PBEsol gives As(i)[0] in Ga6NP2As3 (space group C2, no. 5) (36-site supercell) (remark: doubtful) a net spin magnetization integrated over the cell of 0.280 μ_B and a highest spin moment of any atom of 0.072 μ_B.